First-principles data

r2SCAN+rVV10 run on calcium beryllium nitride (CaBe2N2) in I4/mcm, No. 140, (103) facet finished: surface formation energy = 1.45 J m⁻²
r²SCAN run on (101) LiAl2PN4 surface in I-42m, No. 121, different surface termination (remark: may be polar) finished: surface formation energy = 2.70 J m⁻²
r2SCAN+rVV10 run on thorium platinum gallium germanide (ThPtGaGe2) in I4mm, No. 107, (211) facet finished: surface formation energy = 1.19 J m⁻²
GGA-PBE run on Ni-Cu-Be compound NiCuBe2 in Fm-3m, No. 225, (111) facet, spin-restricted finished: surface formation energy = 2.12 J m⁻²
r²SCAN run on Li2MgPb in Fm-3m, (100) surface finished: surface formation energy = 0.70 J m⁻²
r2SCAN+rVV10 run on Ba-Ac-Pd-Pt compound BaAc2Pd2Pt in Cmcm, No. 63, (010) facet finished: surface formation energy = 0.39 J m⁻²
r²SCAN run on praseodymium palladium hydride (PrPd2H2) in P6/mmm, No. 191, (11-20) facet finished: surface formation energy = 0.99 J m⁻²
r²SCAN run on (0001) alpha-Al2O3 surface in R-3c, No. 167 finished: surface formation energy = 1.88 J m⁻²; vs experiment: Al2O3 (R-3c): mean surface energy = 1 J/m² (from equilibrium with liquid nickel, sessile drop)
r²SCAN run on copper rhodium tin sulfide (CuRhSnS4) in Imma, No. 74, (101) facet, different surface termination (remark: may be polar) finished: surface formation energy = 0.58 J m⁻²
GGA-PBE run on BaRh2Pb2 in I4/mmm, (103) surface finished: surface formation energy = 0.51 J m⁻²
r2SCAN+rVV10 run on NbRhSn in F-43m, (110) surface finished: surface formation energy = 2.35 J m⁻²
r²SCAN run on actinium gallium silicide (AcGaSi) in I41md, No. 109, (110) facet finished: surface formation energy = 0.94 J m⁻²
GGA-PBE run on (10-11) δ′-NbN surface finished: surface formation energy = 2.12 J m⁻²
GGA-PBE run on (110) Cs4LiSiO4 surface in P-4, No. 81 finished: surface formation energy = 0.04 J m⁻²
r²SCAN run on PtGa in Pm-3m, (110) surface finished: surface formation energy = 0.63 J m⁻²
r2SCAN+rVV10 run on (10-12) CeSbH surface in P63/mmc, No. 194 finished: surface formation energy = 1.09 J m⁻²